crystal  symmetry  method  result  experiment
tetragonal perovskite barium titanate  -  GW (G0W0@LDA)  computed minimum direct band gap 3.972 eV  smallest direct gap 3.05 eV (298 K, optical absorption)
orthorhombic BaHgFeAs₂  F222  RPBE  magnetization M 0.00 Bohr magnetons per atom  -